First-principles data

PET-OMat-S (machine-learned potential) gives the (101) surface of WSi (P4/nmm) (11.0 Å film) a surface formation energy of 2.57 J m-2. PET-MAD-S 1.6 (machine-learned potential) predicts that TiTa2Ru4Al (#166) has a wavenumber of the lowest-lying optical phonon at the Brillouin zone centre (negative if imaginary) of 105.2 cm⁻¹. DFT-LDA predicts that the Co3AuSn2(10-10) surface (#164) (14.9-Å-thick slab) (remark: doubtful: it includes the strain energy of another functional's geometry) has a surface formation energy of 2.01 J m-2. r2SCAN meta-GGA predicts that Ta3C2 (#167) has an electronic DOS in a window of about ±0.2 eV centered on the Fermi energy of 0.449 states/eV per atom. AM05 gives a neutral niobium monovacancy (13-fold site) in Nb5S2 (#2) (28-site supercell) an electronic DOS in a window of about ±0.4 eV centered on the Fermi energy of 0.716 states/eV per atom. MS-PBEl gives antimony incorporated on the silicon sublattice in SrPd2GaSi (#129) (1/8 substitution) (remark: doubtful: it includes the strain energy of another functional's geometry) a ΔE_sub of -0.36 eV. r2SCAN meta-GGA predicts that Cd4Sn4Se5STe2 (#107) has a ΔE_f of -0.45 eV atom⁻¹. r2SCAN meta-GGA gives the AlB2-type yttrium diboride(10-11) surface (6.8-Å-thick slab) a work function of 3.36 eV. HSE06 hybrid DFT predicts that the (100) surface of NiAg2Zn5 (I4/mmm) (4.0 Å film) has an electronic DOS in a window of about ±0.2 eV centered on the Fermi energy of 0.311 states/eV per atom. r2SCAN+rVV10 gives the beta-lead dioxide(110) surface (14.1-Å-thick slab) an electron affinity (EA) of 7.65 eV. DD-r2SCANH predicts that gallium incorporated on the magnesium sublattice (site 1 of 2) in MgCdTe2 (#160) (1/8 substitution) has a calculated electronic gap between occupied and empty levels of 0.000 eV. DFT (PBEsol) predicts that Y2Sc2Ag3Hg5 (#1) has a mean separation ⟨d⟩ between mercury and its 10 closest neighbors of 3.050 Å. HSE06 hybrid DFT gives Ag substituting for Li (site 1 of 2) in Li2ZnSnSe4 (Pc) (1 in 8) a ΔE_sub of 1.84 eV. HSEsol predicts that the Pt2Ni(001) surface (#139) (16.5-Å-thick slab) has an electronic DOS in a window of about ±0.2 eV centered on the Fermi energy of 0.384 states/eV per atom, a spin polarization P close to the Fermi level of -25.34 % and a maximum local spin moment of 1.336 μB. BEEF-vdW predicts that the (010) face of potassium ditungstate (K2W2O7) (#14) (20.6-Å-thick slab) has an E_vac − E_VBM of 5.66 eV. v2-sregTM predicts that the SrZn2Sn2(010) surface (#11) (9.0-Å-thick slab) has a work function of 3.85 eV.